Calculated properties

When the (010) surface of SnGe5 [P21/m] (6.2 Å film, hydrogen-capped) is calculated with DFT-r2SCAN, the calculated smallest direct gap is 1.722 eV.
When a neutral Si-on-Ge antisite (site 2 of 2) in Sn5Ge2Si5 [P3m1] (36-atom cell, from the pure elements) is calculated with r2SCAN+SOC (remark: doubtful: it includes the strain energy of another functional's geometry), the formation energy is 0.13 eV.
We ran SCAN+rVV10 on a neutral missing Cu atom (site 3 of 3) in monoclinic Cu3Ni [C2/m] (copper-rich, 32 atoms/cell) (remark: doubtful: it includes the strain energy of another functional's geometry) and found that its formation energy is 1.59 eV.
When tetragonal Au2RhY [I-4m2] is calculated with TM, the density of states within about 0.2 eV of the Fermi level is 0.403 states/eV per atom and the mean Fermi velocity is 5.160 10⁵ m/s.
When a (101) slab of tetragonal silver tantalate (9.6 Å thick layer) is calculated with DFT-HSE06, the ionization energy is 7.13 eV.
We ran WC on a (001) slab of monoclinic PbAgAsS3 [P21/c] (10.9 Å thick layer) and found that its electron affinity is 3.76 eV.
We ran PET-OMAD-S (machine-learned potential) on a neutral As-on-In antisite (site 3 of 3) in In6N5As [P31m] (36-atom cell, from the pure elements) and found that its formation energy is 1.63 eV.
When a (100) slab of tetragonal AuV8 [I4/mmm] (17.7 Å thick layer) is calculated with DFT-r2SCAN, the mean distance to the nearest neighbour is 2.504 Å, the distance between the film's outermost nuclei is 16.38 Å and the shortest distance between two atoms is 2.349 Å.
When monoclinic Cd2Cs2SPo2 [C2/m] is calculated with DFT-PBEsol, the mean electron effective mass is 0.14 m_e.
When a (100) slab of tetragonal HgNaCsTe2 [I-4m2] (7.1 Å thick layer) is calculated with DFT-HSE06, the mean distance to the nearest neighbour is 3.040 Å, the distance between the film's outermost nuclei is 5.955 Å and the shortest distance between two atoms is 2.749 Å.
We ran r2SCAN+SOC on a (11-20) slab of rhombohedral NbTa2VC4 [R-3m] (4.6 Å thick layer) (remark: doubtful: it includes the strain energy of another functional's geometry) and found that its surface energy is 3.47 J/m2.
When Ba substituting for La (next to 2 As, 1 Sb and 3 Te) in La6Sb2AsTe3 [P-1] (1 in 18) is calculated with PET-MAD-S 1.6 (machine-learned potential), the substitution energy is -0.07 eV.
When an ultrathin sheet of monoclinic ReMoS4 [Pm] (1L) is calculated with rVV10, the cleavage energy is 0.47 J/m2.
We ran DFT-HSE06 on a H atom occupying an O lattice site in corundum-type vanadium sesquioxide (H doping level: 8.33%) and found that its density of states within about 0.4 eV of the Fermi level is 0.005 states/eV per atom, its net spin moment of the cell is 17 μB and its largest spin moment on one atom is 1.930 μB.
We ran MS-PBEl on Al substituting for Mo in NbMoSi2C4 [P3m1] (1 in 4) and found that its density of states within about 0.4 eV of the Fermi level is 0.402 states/eV per atom.
When orthorhombic CoBaSi2 [Pmmn] is calculated with DFT-HSE06, the calculated band gap is 0.00 eV.